DFT results

Mo-on-Mo(321) thermal ALD (precursor: Mo(N(CH3)2)4, reactant: O3), doses: 10 Pa for 2 s then 100 Pa for 10 s, with 5 s purges | a mean-field microkinetic model on r2SCAN+rVV10//rev-vdW-DF2 (worse than guessing on published processes) (remark: this model missed its lab check; every site acts as a step edge in the model; the model has no sink for the precursor's carbon, so any that stays limits growth; saturation is unsure, as dense layers rebuild the surface; no growth of Mo, with solid MoO2 favoured; that may be false, as this functional puts deposition too far uphill) | net areal density of Mo atoms added per cycle at 100 °C: 0.00 atoms/nm² | net areal density of Mo atoms added per cycle at 300 °C: 0.00 atoms/nm²